Simulation summary

With RPBE ΔSCF on r2SCAN+rVV10 geometries, we obtain for a surface Ti atom (bonded to 5 N, and to Cl of the adsorbate; level with the adsorbate-free surface's top heavy atom; one of 2 alike) beside the adsorbed product of the step MoO2Cl2 → MoO2Cl* + Cl* on bare TiN(100) (coverage 0.86 per nm²) (remark: its lab check passed, but had no case like this; the product may have lower forms) a XPS chemical shift of Ti 2p3/2 from the substrate component of 0.24 eV.